We ran HSE06-D3(BJ)//r2SCAN+rVV10 on an inhibitor layer of (dimethylamino)trimethylsilane (bound by SiMe3(NMe2) + H* → SiC3H9* + C2H7N) on surface-hydroxylated (-111)-oriented monoclinic HfO2 carrying 2.3 terminally bound and 2.3 bridged OH per nm² (in-plane cell area 1.31 nm²) (remark: r2SCAN+rVV10 missed its lab check on layers' densities and losses) and found that its reaction energy per added molecule from 0 to 0.8 per nm² is -1.20 eV.

When an inhibitor layer of isopropanol (bound by iPrOH → C3H7O* + ½ H2) on clean Cu(111) surface (in-plane cell area 1.48 nm²) is calculated with rev-vdW-DF2//r2SCAN+rVV10 (remark: r2SCAN+rVV10 missed its lab check on layers' densities and losses), the reaction energy per added molecule from 0 to 0.7 per nm² is -0.41 eV.

We ran r2SCAN+rVV10 on an inhibitor layer of pinacolborane (bound by HBpin → BC6H12O2* + ½ H2) on clean W(110) surface (in-plane cell area 1.48 nm²) (remark: this method missed its lab check on layers' densities and losses) and found that its reaction energy per added molecule from 0 to 0.7 per nm² is -1.47 eV.

We ran optB88-vdW//r2SCAN+rVV10 on an inhibitor layer of aniline (bound by aniline → C6H6N* + ½ H2) on (2×1)-O/Mo(110) with 1/2 ML of O at 3-fold sites (in-plane cell area 1.82 nm²) (remark: r2SCAN+rVV10 missed its lab check on layers' densities and losses) and found that its reaction energy per added molecule from 0 to 0.6 per nm² is -1.28 eV.

We ran RPBE//r2SCAN+rVV10 on an inhibitor layer of butanethiol (bound by BuSH → C4H9S* + ½ H2) on NiAl (110), bare (in-plane cell area 0.92 nm²) (remark: r2SCAN+rVV10 missed its lab check on layers' densities and losses) and found that its reaction energy per added molecule from 0 to 1.1 per nm² is -0.28 eV.

When an inhibitor layer of 2,2,6,6-tetramethyl-3,5-heptanedione (enol) (bound by Hthd → C11H19O2* + ½ H2) on TiN (100), bare (in-plane cell area 1.78 nm²) is calculated with rev-vdW-DF2//r2SCAN+rVV10 (remark: r2SCAN+rVV10 missed its lab check on layers' densities and losses), the reaction energy per added molecule from 0 to 0.6 per nm² is -2.17 eV.

We ran HSE06-D3(BJ)//r2SCAN+rVV10 on an inhibitor layer of (3-aminopropyl)triethoxysilane (bound by APTES + H* → SiC7H18NO2* + C2H6O) on amorphous Al2O3 with 7.2×10¹⁴ OH/cm² (in-plane cell area 1.11 nm²) (remark: r2SCAN+rVV10 missed its lab check on layers' densities and losses; one more molecule would fit; one patch of a glass that a learned potential made; the slab has a lower form) and found that its reaction energy per added molecule from 0 to 0.9 per nm² is -2.26 eV.

We ran r2SCAN+rVV10 on an inhibitor layer of aniline (bound by aniline → C6H6N* + ½ H2) on bare cubic TaN(100), distorted (1.54 nm² cell) (remark: this method missed its lab check on layers' densities and losses; its electronic state is in doubt) and found that its reaction energy per added molecule from 0 to 0.6 per nm² is -1.86 eV.